Calculated properties

| compound | symmetry | case | theory | solution energy of O on the C site [eV] | solution energy of O on the C site at saturation [eV] | relaxation volume of O on the C site [Å^3] |
|---|---|---|---|---|---|---|
| Hf2C | P-3m1 | dilute O solute | r2SCAN meta-GGA | -5.68 | 0.37 | -4.1 |
| monoclinic ScZr3C3 | No. 10 | dilute solid solution of oxygen | r2SCAN+rVV10 | -7.75 | -0.74 | -4.0 |